Calculated properties

2H delafossite CuAlO2(10-10) slab, 9.9 Å thick layer | PET-OMAD-S (machine-learned potential) | surface energy γ: 1.0 J/m^2
CrPd9Ag2 (P4/mmm), Cd substituting for Pd (site 1 of 4), 1 in 18 | PBEsol (remark: not the ground state) | a-axis length: 3.920 angstrom | lattice parameter c: 11.64 angstrom | average distance from the dopant site to its 12 nearest neighbors: 2.732 angstrom | change in average atomic volume: 1.299 %
Ta2FeB2 (P4/mbm), neutral B vacancy, 30-atom cell | PBEsol+DMFT | largest long-lived d-shell local moment in the paramagnetic state: 1.271 μ_B | largest instantaneous d-shell magnetic moment: 2.023 μ_B
Nb6SnGeC2 (Amm2) | r²SCAN | density: 8.286 g/cm^3 | average distance from each atom to its closest neighbor: 2.309 angstrom | a-axis length: 8.512 angstrom | unit-cell parameter b: 3.329 angstrom | lattice parameter c: 10.93 angstrom | Sn–neighbour distance averaged over the 8 closest atoms: 2.859 angstrom
Zr4NbN5 (R-3m, rhombohedral), neutral nitrogen vacancy (V(N)) (site 3 of 3), simulation box of 30 atoms | HSE12 | density of states N(E) averaged over approximately E_F ± 0.4 eV: 0.266 states/eV per atom
ordered Hg0.125Zn0.875Se0.125Te0.875 (Pm, monoclinic), antimony-on-tellurium substitution (Sb(Te)) (site 3 of 7), 1 in every 14 substituted | HSE06 (remark: doubtful) | net magnetic moment of the simulation cell (spin only): 0.000 μ_B | maximum spin magnetic moment on a single atom: 0.000 μ_B
LaSc2NO2 (P-3m1, trigonal), neutral lanthanum vacancy (V(La)), simulation box of 54 atoms | r²SCAN | density of states N(E) averaged over approximately E_F ± 0.4 eV: 0.243 states/eV per atom
V2Cr3 (I4/mmm, tetragonal), neutral vanadium-on-chromium antisite (14-fold site), 25-atom supercell, V-rich conditions | HSE06 (remark: doubtful: it includes the strain energy of another functional's geometry) | ΔE_f: -0.1 eV
Ba9Ga4(110) slab (I4/m, tetragonal), 9.4 Å thick layer | r²SCAN | density of states N(E) averaged over approximately E_F ± 0.2 eV: 1.366 states/eV per atom
MnPd4Cu4 (I4/mmm), (110) surface, 11.1 Å film | HISS | electron work function: 4.8 eV
MnPtF6 (R-3, rhombohedral) | HSE12s (remark: not the ground state) | maximum spin magnetic moment on a single atom: 4.638 μ_B
AgAu3Cu2Sn2 (Pm, monoclinic) | r²SCAN | density of states N(E) averaged over approximately E_F ± 0.4 eV: 0.319 states/eV per atom
CaP3(110) slab (C2/m, monoclinic), 10.6 Å thick layer | HSE06 | electron work function: 4.2 eV
GaB2P2Sb (P3m1), neutral B interstitial, 24-atom cell | r²SCAN (remark: doubtful: the moment doesn't fit the electron count, so bands are partly filled on this k-mesh) | net magnetic moment of the simulation cell (spin only): 0.778 μ_B | maximum spin magnetic moment on a single atom: 0.107 μ_B
Cs2PdH4 (I4/mmm, tetragonal) | SevenNet-l3i5 (machine-learned potential) | E_form: -0.3 eV per atom
GdPdAl, (10-10) thin film, ~12 Å thick, outermost Gd replaced by Y | r²SCAN | density of states N(E) averaged over approximately E_F ± 0.2 eV: 0.657 states/eV per atom | near-E_F spin polarization: 14.58 % | maximum spin magnetic moment on a single atom: 7.150 μ_B
Sr2In3Bi2 (C2/m), (110) surface, 9.5 Å film | r²SCAN | density of states N(E) averaged over approximately E_F ± 0.2 eV: 0.405 states/eV per atom
Ta5Cu4Ge4 (P-1, triclinic), niobium-on-tantalum substitution (Nb(Ta)) (11-fold site), 1 in every 10 substituted | r2SCAN-L (remark: doubtful: it includes the strain energy of another functional's geometry) | substitutional energy: -0.3 eV
RuCu2Al6 (P-3m1), (10-11) surface, 9.9 Å film | r2SCAN+SOC | calculated bandgap energy: 0.0 eV
Rb2CdSbH (P21/m, monoclinic) | r²SCAN | E_form: -0.4 eV per atom
Ti5Si2N3 (Immm) | PET-MAD-S 1.6 (machine-learned potential) | average volume per atom: 12 Å³ per atom
vesignieite BaH2Cu3V2O10 (C2/m, monoclinic), neutral copper vacancy (Vac(Cu)) (2-fold site), simulation box of 36 atoms | HSE06 (remark: not the ground state; doubtful: the cells may be in different spin or electronic states, so their differences needn't come from the stated change) | calculated largest energy gap near the Fermi level: 1.472 eV | calculated energy separation between the highest filled and lowest empty states: 0.545 eV | net magnetic moment of the simulation cell (spin only): 5 μ_B | maximum spin magnetic moment on a single atom: 0.891 μ_B
P2Se (P21/m, monoclinic), sulfur-on-phosphorus substitution (S(P)) (next to 3 P), 1 in every 16 substituted | LDA (remark: doubtful: it includes the strain energy of another functional's geometry) | substitutional energy: 0.6 eV
TiIrGe (Pnma), (001) surface, 3.7 Å film | mBEEF | density of states N(E) averaged over approximately E_F ± 0.2 eV: 0.733 states/eV per atom